Computed values

Q: What does DFT-HSE06 give for the Au3Ag6In2(100) surface (C2/m, monoclinic) (slab thickness = 8.7 Å) (remark: doubtful)?
A: The electronic density of states near the Fermi level (within about 0.2 eV) is 0.214 states/eV per atom.

Task: estimate the TM result for TiVMoCo (F-43m).
Answer: electronic density of states near the Fermi level (within about 0.2 eV) 0.654 states/eV per atom

Q: What does DFT-PBEsol give for U2N2Te (I4/mmm)?
A: The electronic density of states near the Fermi level (within about 0.2 eV) is 1.451 states/eV per atom, the spin polarization near EF is 97.98 % and the largest local spin magnetic moment μ_spin is 1.462 μB.

Task: estimate the MGGAC result for RuCoGa2 (Fm-3m).
Answer: electronic density of states near the Fermi level (within about 0.2 eV) 0.290 states/eV per atom and average band velocity magnitude at EF 7.453 10⁵ m/s

Task: estimate the mBEEF result for a thin (100)-oriented layer of PdZrSb2 (≈8-Å-thick layer with the outermost Sb substituted by Sn, indices in the ordered crystal's lattice basis).
Answer: electronic density of states near the Fermi level (within about 0.2 eV) 0.656 states/eV per atom

Task: estimate the r2SCAN+SOC result for the (110) surface of RhSn4 (Ccce) (11.1 Å film).
Answer: electronic density of states near the Fermi level (within about 0.2 eV) 0.373 states/eV per atom

Task: estimate the DFT-PBEsol result for a thin (110)-oriented layer of Ti2TaBi (thickness of about 12 Å, with substitution of the outermost Bi by Sb).
Answer: electronic density of states near the Fermi level (within about 0.2 eV) 0.868 states/eV per atom

Task: estimate the HSE12 result for the Mo4C3(11-20) surface (R3m, rhombohedral) (slab thickness = 7.5 Å).
Answer: electronic density of states near the Fermi level (within about 0.2 eV) 0.296 states/eV per atom

Task: estimate the DFT-r2SCAN result for Zr3GeO (Cmcm, orthorhombic).
Answer: electronic density of states near the Fermi level (within about 0.2 eV) 0.352 states/eV per atom

Q: What does HSE12s give for the NiAu2Sn4(110) surface (C2/m, monoclinic) (slab thickness = 7.7 Å)?
A: The electronic density of states near the Fermi level (within about 0.2 eV) is 0.385 states/eV per atom.

Q: What does DFT-PBEsol give for the YCoRuGe2(100) surface (I-4m2, tetragonal) (slab thickness = 6.1 Å)?
A: The electronic density of states near the Fermi level (within about 0.2 eV) is 0.934 states/eV per atom.

Task: estimate the mBEEF result for Sr3InO (P63/mmc, hexagonal).
Answer: electronic density of states near the Fermi level (within about 0.2 eV) 0.750 states/eV per atom

Q: What does SOGGA give for a (100) film of ScMnSi (about 8 Å thick (on the ordered crystal's own axes), with V for the outermost Mn)?
A: The electronic density of states near the Fermi level (within about 0.2 eV) is 0.781 states/eV per atom, the spin polarization near EF is -11.21 % and the largest local spin magnetic moment μ_spin is 0.708 μB.

Task: estimate the DFT (LDA) result for Bf-titanium monoboride.
Answer: electronic density of states near the Fermi level (within about 0.2 eV) 0.557 states/eV per atom and average band velocity magnitude at EF 3.587 10⁵ m/s

Task: estimate the HSE12 result for the YAuSi(10-10) surface (P-62m, hexagonal) (slab thickness = 12.0 Å).
Answer: electronic density of states near the Fermi level (within about 0.2 eV) 0.141 states/eV per atom

Q: What does DFT (LDA) give for VSnS2Se2 (P2/m, monoclinic)?
A: The electronic density of states near the Fermi level (within about 0.2 eV) is 0.614 states/eV per atom, the spin polarization near EF is 11.44 % and the largest local spin magnetic moment μ_spin is 0.335 μB.

Q: What does r2SCAN+rVV10 give for the Ni2Cu7(10-10) surface (P-31m, trigonal) (slab thickness = 11.2 Å)?
A: The electronic density of states near the Fermi level (within about 0.2 eV) is 0.636 states/eV per atom.

Task: estimate the DFT-PBEsol result for TaIr8 (I4/mmm, tetragonal).
Answer: electronic density of states near the Fermi level (within about 0.2 eV) 0.886 states/eV per atom

Task: estimate the DFT-HSE06 result for a thin (10-10)-oriented layer of Ca3IrAl3Si2 (≈12-Å-thick layer with the outermost Ca substituted by Sr, indices in the ordered crystal's lattice basis).
Answer: electronic density of states near the Fermi level (within about 0.2 eV) 0.460 states/eV per atom

Task: estimate the DFT-PBEsol result for the (100) surface of BaPdGe3 (I4mm) (6.8 Å film).
Answer: electronic density of states near the Fermi level (within about 0.2 eV) 0.504 states/eV per atom

Task: estimate the TM result for the SrIr2As2(100) surface (I4/mmm, tetragonal) (slab thickness = 4.0 Å).
Answer: electronic density of states near the Fermi level (within about 0.2 eV) 0.913 states/eV per atom

Task: estimate the r2SCAN+SOC result for La3RhAl3Sn2 (P-62m, hexagonal).
Answer: electronic density of states near the Fermi level (within about 0.2 eV) 0.374 states/eV per atom

Q: What does r2SCAN+SOC give for a thin (100)-oriented layer of PdPb2 (thickness of about 14 Å, with substitution of the outermost Pb by Sn) (remark: doubtful)?
A: The electronic density of states near the Fermi level (within about 0.2 eV) is 0.544 states/eV per atom.

Q: What does DFT (LDA) give for Y3ScAg2 (P4/mmm)?
A: The electronic density of states near the Fermi level (within about 0.2 eV) is 1.072 states/eV per atom.

Task: estimate the DFT-PBEsol result for Y2RhAl4Ge2 (I4/mmm, tetragonal).
Answer: electronic density of states near the Fermi level (within about 0.2 eV) 0.284 states/eV per atom

Q: What does DFT (LDA) give for Mg2Rh3In (Cmmm, orthorhombic)?
A: The electronic density of states near the Fermi level (within about 0.2 eV) is 0.414 states/eV per atom.

Task: estimate the DFT-HSE06 result for SrNiGeN (P4/nmm) (remark: doubtful).
Answer: electronic density of states near the Fermi level (within about 0.2 eV) 0.228 states/eV per atom

Task: estimate the HSE12s result for Hf4NbC2N3 (Cm, monoclinic).
Answer: electronic density of states near the Fermi level (within about 0.2 eV) 0.236 states/eV per atom

Q: What does r2SCAN+SOC give for the La2AgSi3(11-20) surface (P-6m2, hexagonal) (slab thickness = 8.4 Å) (remark: doubtful)?
A: The electronic density of states near the Fermi level (within about 0.2 eV) is 0.610 states/eV per atom.

Task: estimate the DFT-r2SCAN result for a thin (110)-oriented layer of Mn4FePtNi4 (≈9-Å-thick layer with the outermost Mn substituted by Cr, indices in the ordered crystal's lattice basis).
Answer: electronic density of states near the Fermi level (within about 0.2 eV) 0.431 states/eV per atom, spin polarization near EF 3.63 % and largest local spin magnetic moment μ_spin 4.007 μB

Task: estimate the SOGGA result for the Sc2N(11-20) surface (R-3m, rhombohedral) (slab thickness = 9.6 Å).
Answer: electronic density of states near the Fermi level (within about 0.2 eV) 1.040 states/eV per atom

Task: estimate the BEEF-vdW result for the Zr3RhPd2Al3(10-10) surface (P-62m, hexagonal) (slab thickness = 6.2 Å) (remark: doubtful).
Answer: electronic density of states near the Fermi level (within about 0.2 eV) 1.118 states/eV per atom